Calculated properties

r²SCAN+rVV10 predicts that V_Nb^{0} in Ti2NbB4 in No. 71 (35-atom supercell, referenced to the pure elements) has a defect formation energy of 5.4 eV.

TM predicts that V_In^{0} (4-fold site) in Ba2ZnIn3Ga4 in No. 115 (30-atom supercell, referenced to the pure elements) (remark: doubtful: it includes the strain energy of another functional's geometry) has a defect formation energy of 1.5 eV.

r²SCAN+SOC predicts that a neutral Pt-on-Ir antisite in Ir2Co2PtAl5 in C2/m (30-atom cell, from the pure elements) (remark: doubtful: it includes the strain energy of another functional's geometry) has a defect formation energy of 0.0 eV.

HSE06 predicts that V_Al^{0} (next to 8 Al and 4 Ta) in TaCuAl6 in No. 123 (32-atom supercell, referenced to the pure elements) (remark: doubtful: it includes the strain energy of another functional's geometry) has a defect formation energy of 1.0 eV.

LDA gives V_Zn^{0} (next to 3 S and 1 Te) in CdZn2S2Te in No. 156 (24-atom supercell, referenced to the pure elements) (remark: doubtful: it includes the strain energy of another functional's geometry) a defect formation energy of 2.8 eV.

vdW-DF3-opt1 gives a neutral Cu interstitial in Cd3ZnTe4 in Pmc21 (32-atom cell, from the pure elements) (remark: doubtful: it includes the strain energy of another functional's geometry) a defect formation energy of 1.6 eV.

MACE-MPA-0 (machine-learned potential) predicts that C_i^{0} in Hf4BC3 in No. 221 (32-atom supercell, referenced to the pure elements) has a defect formation energy of 0.5 eV.

rev-vdW-DF2 gives N_i^{0} in LaY3Te4 in No. 65 (48-atom supercell, referenced to the pure elements) (remark: doubtful: it includes the strain energy of another functional's geometry) a defect formation energy of -2.6 eV.